Calculated properties

| compound | symmetry | case | theory | remark | highest zone-center phonon frequency [cm⁻¹] | experiment |
|---|---|---|---|---|---|---|
| monoclinic hafnium oxide | P2₁/c | +1% biaxial strain parallel to (010) | r²SCAN | without LO-TO splitting | 780 | unstrained HfO2 (monoclinic, P21/c): highest zone-centre phonon 774 cm⁻¹ (highest Raman-active mode, Raman spectroscopy) |
| ordered AuMg₀.₅Zn₀.₅ | P4/mmm | using the Au₂AgZn cell parameters | r²SCAN | without LO-TO splitting | 234 | - |
| KTlO2 | R-3m | - | r²SCAN | without LO-TO splitting | 430 | - |
| VZn₃ | Fm3̄m | - | SevenNet-0 (machine-learned potential) | without LO-TO splitting | 176 | - |
| In2GeS | R-3m | on the lattice of In2SiS | GGA-PBEsol | without LO-TO splitting | 182 | - |
| Ta₂Nb₃VC₃ | P3m1 | - | GGA-PBEsol | without LO-TO splitting | 658 | - |
| HfAuAl | F4̄3m | - | PET-OMAD-S (machine-learned potential) | without LO-TO splitting | 262 | - |
| CuCdAlS₃ | Cm | +1% biaxial strain parallel to (001) | r²SCAN | without LO-TO splitting | 467 | - |